First-principles data

Crystal	Space group	Case	Functional	Remark	Substitutional energy [eV]
WMoS3Se	P3m1, #156	point defect Sb_{Mo}, 1 in 4	rVV10	doubtful: it includes the strain energy of another functional's geometry	5.26